{"formula": "BiSc3Te2", "sg": "R-3m", "xc": "r²SCAN", "logarithmic mean energy of the phonons that couple in r2SCAN [meV]": 16.0, "product of λ and the phonons' mean square energy in r2SCAN [meV²]": 83}
{"formula": "Ta2Te", "sg": "P4/nmm", "xc": "r²SCAN", "logarithmic mean energy of the phonons that couple in r2SCAN [meV]": 10.7, "London penetration depth without defects in r2SCAN [nm]": 134, "coherence length without defects in r2SCAN [nm]": 10, "spread of the superconducting gap over the Fermi surface in r2SCAN [%]": 41, "product of λ and the phonons' mean square energy in r2SCAN [meV²]": 212}
{"formula": "RhPd3Bi8", "sg": "P2/m", "xc": "r²SCAN", "logarithmic mean energy of the phonons that couple in r2SCAN [meV]": 7.8, "London penetration depth without defects in r2SCAN [nm]": 51, "coherence length without defects in r2SCAN [nm]": 3114, "product of λ and the phonons' mean square energy in r2SCAN [meV²]": 47}
{"formula": "BaPdGe2", "sg": "Pmmn", "xc": "r²SCAN", "logarithmic mean energy of the phonons that couple in r2SCAN [meV]": 11.2, "London penetration depth without defects in r2SCAN [nm]": 59, "coherence length without defects in r2SCAN [nm]": 5921, "product of λ and the phonons' mean square energy in r2SCAN [meV²]": 75}
{"formula": "HfWSi", "sg": "Pnma", "xc": "r²SCAN", "logarithmic mean energy of the phonons that couple in r2SCAN [meV]": 18.4, "product of λ and the phonons' mean square energy in r2SCAN [meV²]": 172}
{"formula": "NiPdSn2", "sg": "Pmc21", "xc": "r²SCAN", "logarithmic mean energy of the phonons that couple in r2SCAN [meV]": 11.1, "product of λ and the phonons' mean square energy [meV²]": 53}
{"formula": "LaCuSb2", "sg": "P4/nmm", "xc": "r²SCAN", "logarithmic mean energy of the phonons that couple in r2SCAN [meV]": 8.3, "London penetration depth without defects in r2SCAN [nm]": 52, "coherence length without defects in r2SCAN [nm]": 550, "spread of the superconducting gap over the Fermi surface in r2SCAN [%]": 141, "product of λ and the phonons' mean square energy in r2SCAN [meV²]": 70}
{"formula": "HfZr7", "sg": "P-6m2", "xc": "r²SCAN", "logarithmic mean energy of the phonons that couple in r2SCAN [meV]": 12.4, "London penetration depth without defects in r2SCAN [nm]": 62, "coherence length without defects in r2SCAN [nm]": 439, "product of λ and the phonons' mean square energy in r2SCAN [meV²]": 104}
{"formula": "Pd2AgGa", "sg": "P4/mmm", "xc": "r²SCAN", "logarithmic mean energy of the phonons that couple in r2SCAN [meV]": 13.1, "product of λ and the phonons' mean square energy in r2SCAN [meV²]": 50}
{"formula": "Y3As2Te", "sg": "C2/m", "xc": "r²SCAN", "logarithmic mean energy of the phonons that couple in r2SCAN [meV]": 16.8, "product of λ and the phonons' mean square energy in r2SCAN [meV²]": 78}
{"formula": "BaPb6Sn2", "sg": "P4/mmm", "xc": "r²SCAN", "logarithmic mean energy of the phonons that couple in r2SCAN [meV]": 4.9, "London penetration depth without defects in r2SCAN [nm]": 62, "coherence length without defects in r2SCAN [nm]": 173, "spread of the superconducting gap over the Fermi surface in r2SCAN [%]": 41, "product of λ and the phonons' mean square energy in r2SCAN [meV²]": 36}
{"formula": "Hf3ZrO", "sg": "C2/m", "xc": "r²SCAN", "logarithmic mean energy of the phonons that couple in r2SCAN [meV]": 14.9, "product of λ and the phonons' mean square energy [meV²]": 122}
{"formula": "PtTe", "sg": "R-3m", "xc": "r²SCAN", "logarithmic mean energy of the phonons that couple in r2SCAN [meV]": 9.3, "London penetration depth without defects in r2SCAN [nm]": 40, "coherence length without defects in r2SCAN [nm]": 3631, "product of λ and the phonons' mean square energy in r2SCAN [meV²]": 64}
{"formula": "Ru3AlSi2", "sg": "Pmma", "xc": "r²SCAN", "logarithmic mean energy of the phonons that couple in r2SCAN [meV]": 22.6, "product of λ and the phonons' mean square energy in r2SCAN [meV²]": 122}
{"formula": "Ba3Cu4Sb4", "sg": "C2/m", "xc": "r²SCAN", "logarithmic mean energy of the phonons that couple in r2SCAN [meV]": 6.6, "product of λ and the phonons' mean square energy in r2SCAN [meV²]": 26}